Calculated properties

CaCuO2 (Pmmn); HSE06; mass density 4.823 g cm⁻³; average nearest-neighbour interatomic distance 2.081 angstrom; unit-cell edge length a 3.055 angstrom; unit-cell parameter b 4.992 angstrom; unit-cell edge length c 6.124 angstrom; avg. NN distance at the Cu site (6 neighbors) 2.197 angstrom
SrCd₂InGe (I4mm); PET-OMAD-S (machine-learned potential); formation energy -0.34 eV atom⁻¹
WO₂ (I4₁/amd); HSE06; density of states within about 0.2 eV of the Fermi energy 0.206 states/eV per atom
Y₂ScInN (P4/mmm); PET-OMat-S (machine-learned potential); atomic volume 20.9 Å³/atom
Tl₂PbBr₄ (C2/m), -1.2% uniaxial strain along [100]; PBEsol; directional harmonic mean hole mass ⟨1/mh*⟩⁻¹ 0.376 mₑ; strain-induced change in total energy 0.132 meV per atom; σ (uniaxial, tension positive) -0.063 GPa
SnCd₃SSe₃ (I4mm), on the lattice of SnGe3SSe3; r2SCAN; calculated bandgap 0.00 eV
Au2AgCu2Sn2 (C2/m); BEEF-vdW (remark: doubtful: it includes the strain energy of another functional's geometry); formation energy 0.04 eV atom⁻¹
Sr₁₀N₄SeS₃ (P1), -2% biaxial strain in the (010) plane; AM05; calculated bandgap 0.84 eV
MgTe (R3̄m); rev-vdW-DF2; CBM effective mass 0.17 mₑ
CaSc₂O₄ (Fd3̄m); PBEsol; CBM effective mass 0.84 mₑ
Pd₂AgCu₃ (I4/mmm), I4/mmm order with 67% unlike pairs; r2SCAN; formation energy -0.08 eV atom⁻¹
Cr₂Ir (Cmcm), -1.5% biaxial strain in the (001) plane; r2SCAN; unit-cell edge length a 2.629 angstrom; unit-cell parameter b 13.55 angstrom; unit-cell edge length c 4.160 angstrom; mass density 13.28 g cm⁻³; average nearest-neighbour interatomic distance 2.523 angstrom; minimum first-shell distance around Cr 2.502 angstrom